Calculated properties

According to transition-state theory on rev-vdW-DF2//r2SCAN+rVV10 (no better than guessing on published processes), the initial uptake of tetrakis(dimethylamido)titanium after the inhibitor acetic acid (100 Pa; a full layer wherever it stays) on bare Ru(0001) vs. amorphous Si₃N₄ (4.3 nm⁻² NH₂, 4.3 nm⁻² NH) (precursor gas at 10 Pa) (remark: this method missed its lab check on sticking probabilities; first steps on ideal surfaces, not a film's selectivity; one patch of a glass that a learned potential made; the slab has a lower form; this approach missed its lab check on selectivity; uptake on Ru(0001) is rough) has a log10 of the uptake rate on Ru(0001) over that on Si3N4 (150 °C) of -34.9, a log10 of the uptake rate on Ru(0001) over that on Si3N4 (250 °C) of -28.8 and a log10 of the uptake rate on Ru(0001) over that on Si3N4 (350 °C) of -24.6.